First-principles data

A neutral Ti vacancy (V_{Ti}) (4-fold site) in Ba1 O6 Ti4 (space group P4/mmm, tetragonal) (supercell size: 33 atoms) was studied in HSE12s, where its near-Fermi-level density of states (DOS, window half-width ≈ 0.4 eV) equals 0.230 states/eV per atom. Within PBEsol, Al1 O1 Sr3 (space group Pm-3m, cubic) is found to have a near-Fermi-level density of states (DOS, window half-width ≈ 0.4 eV) of 0.687 states/eV per atom.